Computed values

## LaBO3 (Pnma)
HSE results
lattice thermal conductivity in its best direction at 300 K by the Boltzmann equation in HSE06: 3.20 W/(m K)

## Ag<sub>2</sub>HgGeS<sub>4</sub> (Pc)
strained cells' levels (r²SCAN, without spin-orbit coupling) results
electrons' deformation potential: 5.0 eV